Simulation summary

| Compound | Symmetry | Case | Theory | Remark | Result |
|---|---|---|---|---|---|
| alpha-alumina | R-3c | C_Al-C_O, ground-state structure at each charge state q | DD-r²SCAN | not checked against measurements | trap level E_t − E_v (-/3-) 6.89 eV; ∂(ε(-1/-3) − E_VBM)/∂P 37 meV/GPa; pressure coefficient of E_C − ε(-1/-3) 13 meV/GPa |
| monoclinic HfO2 | P21/c | F on O's site next to Nb on Hf's site, in its lowest form at each charge | DFT-HSE06 | the pair may not be bound; its two charges lie on unlike sites or axes; not checked against measurements | trap level E_t − E_v (2+/+) 3.38 eV; ∂(ε(+2/+1) − E_VBM)/∂P 9 meV/GPa; pressure coefficient of E_C − ε(+2/+1) -8 meV/GPa |
| 4H-silicon carbide | - | S_C-V_Si, hk pair with h on the C sublattice and k on the Si sublattice, net magnetic moment 1 μB when the charge is -1 and 0 μB when it is -2 | DFT-HSE06 | - | trap level E_t − E_v (-/2-) 2.23 eV; trap depth E_c − E_t (-/2-) 0.91 eV |
| alpha-quartz silica | P3_221 | S_O-H_i, μ_tot(q = 0) = 1 μB, μ_tot(q = -1) = 0 μB, q = -1 in a metastable atomic configuration | DD-r²SCAN | one charge is never the lowest (negative U) | trap level E_t − E_v (0/-) 6.66 eV; trap depth E_c − E_t (0/-) 3.92 eV |
| wurtzite gallium nitride | - | Fe_Ga-V_Ga, μ_tot(q = -2) = 6 μB, μ_tot(q = -3) = 5 μB, q = -3 in a metastable atomic configuration | DFT-r2SCAN | the spin is unsure; this method missed its lab check | trap level E_t − E_v (2-/3-) 1.73 eV; trap depth E_c − E_t (2-/3-) 0.64 eV |
| ordered Hf0.5Zr0.5O2 | P-1 | Pd_Hf center, ordered alloy | DD-RSH-CAM | less sure for a partly filled d or f shell | trap level E_t − E_v (3-/4-) 6.13 eV; trap depth E_c − E_t (3-/4-) 0.40 eV |
| rhombohedral barium titanate | - | Fe_Ti center | DFT-HSE06 | not converged with the cell's size; less sure for a partly filled d or f shell; a charge may not be stable; the carriers may be the host's own; the host's gap is unsure; this method missed its lab check | trap level E_t − E_v (4+/3+) 0.08 eV; trap depth E_c − E_t (4+/3+) 4.07 eV |
| scandium interstitial in hydrogenated silicon nitride glass (SiN:H), 20 at.% hydrogen | - | ground-state site in each structural model, averaged over models | HSE06 on r²SCAN geometries | not checked against measurements; the glass is a bond-switching model; the guest binds to a flaw of the glass in some cells | trap level E_t − E_v (3+/+) 1.43 eV; trap level E_t − E_v (+/0) 3.66 eV |
| rutile GeO2 | P42/mnm | interstitial Co | G0W0@r²SCAN + r²SCAN relaxation energies | a lower state may be missing; less sure for a partly filled d or f shell; an unsure finite-size correction; the host's gap may be too narrow; not converged with the cell's size; not checked against measurements | trap level E_t − E_v (3+/2+) 1.81 eV |
| triclinic ordered GeSe0.75S0.25 | P-1 | Ti_i center, ordered alloy | G0W0@r²SCAN + r²SCAN+rVV10 relaxation energies | a lower state may be missing; less sure for a partly filled d or f shell; a charge may not be stable; not converged with the cell's size; not checked against measurements | trap level E_t − E_v (4+/3+) 0.18 eV |
| tetragonal ordered Mg0.5Zn0.5Se | P-4m2 | B_i center, ordered alloy | DFT-HSE06 | a lower state may be missing; the host's gap may be too narrow; this method missed its lab check | trap level E_t − E_v (3+/+) 1.13 eV; trap depth E_c − E_t (3+/+) 1.81 eV |
| monoclinic zirconia | - | Y_Zr-Y_Zr, ground-state structure at each charge state q | DFT-r2SCAN | the pair may not be bound; its two charges lie on unlike sites or axes; not checked against measurements | trap level E_t − E_v (0/2-) 0.34 eV; ∂(ε(0/-2) − E_VBM)/∂P 9 meV/GPa; pressure coefficient of E_C − ε(0/-2) -8 meV/GPa |